β-SiC, Co_{Si}, net spin 1 μB at charge 0 and 2 μB at charge -1, in a metastable form at charge -1
functional: HSE
remark: from an extrapolated curve; such barriers missed their lab check, and real ones can be far lower
classical e⁻ capture barrier (CCD curve crossing, q_initial = 0): 0.18 eV
classical hole capture barrier at charge -1 from the configuration coordinate diagram: 1.06 eV

monoclinic HfO2 (P21/c), vacancy of O next to interstitial H, on the O site with 3 Hf neighbours at a mean 2.08 Å, net spin 1 μB at charge +2 and 0 μB at charge +1, in a metastable form at charge +1
functional: HSE
remark: one charge is never the lowest (negative U); the pair isn't bound at some charges; such barriers missed their lab check, and real ones can be far lower
classical e⁻ capture barrier (CCD curve crossing, q_initial = +2): 0.16 eV
Marcus electron-capture barrier, q = +2: 0.11 eV

beta-Ga2O3 (C2/m), Ca on Ga's site next to a vacancy of Ga, on the Ga site with 4 O neighbours at a mean 1.84 Å and the Ga site with 4 O neighbours at a mean 1.84 Å, net spin 3 μB at charge +3 and 4 μB at charge +2
functional: HSE
remark: it has rearranged away from the named sites; the same atoms are lower as another defect; the spin is unsure; one charge is never the lowest (negative U); one vibration describes it poorly; from an extrapolated curve; such barriers missed their lab check, and real ones can be far lower
classical e⁻ capture barrier (CCD curve crossing, q_initial = +3): 0.03 eV
Marcus electron-capture barrier, q = +3: 0.00 eV